According to DFT (LDA), Al4 As1 N3 [Pmm2, orthorhombic] has an electronic DOS in a window of about ±0.2 eV centered on the Fermi energy of 0.099 states/eV per atom.
According to WC, ordered Ta0.5Nb0.5RhPtZn [C222, orthorhombic] has an electronic DOS in a window of about ±0.2 eV centered on the Fermi energy of 0.395 states/eV per atom.
According to DFT-HSE06, Pt5Ag [Cmmm] has an electronic DOS in a window of about ±0.2 eV centered on the Fermi energy of 0.652 states/eV per atom.
According to HSE12, Cu3 V1 [Pm-3m, cubic] has an electronic DOS in a window of about ±0.2 eV centered on the Fermi energy of 0.215 states/eV per atom, a spin polarization ratio near the Fermi energy of -38.02 % and a largest on-site spin moment of 2.808 μ_B.